Computed values

Calculations on a (11-20)-oriented surface of CdHgS2 (R3m, rhombohedral) (slab thickness = 6.2 Å) with HSE06@PBE yield a calculated smallest direct gap of 2.154 eV.
With rigid-ion Morse (force field), we obtain for Mg2TiGeO6 (R3, rhombohedral) a shear modulus (Hill average) of 84.61 GPa, a Young's modulus (Hill average) of 218.7 GPa, a highest zone-centre vibration of the computed cell of 830.8 cm⁻¹, an energy of mixing from MgTiO3 and MgGeO3 in the R-3 structure of 3.219 meV/atom, a Poisson's ratio (Hill average) of 0.292 and a longitudinal speed of sound in a polycrystal of 8.190 km/s.
With HSE06@PBE, we obtain for a (001)-oriented surface of tetragonal barium dioxide (slab thickness = 10.3 Å) a calculated smallest direct gap of 4.054 eV.
Calculations on a (11-20)-oriented surface of Hg2STe (R3m, rhombohedral) (slab thickness = 6.6 Å) with r²SCAN yield an ionization energy of 5.42 eV.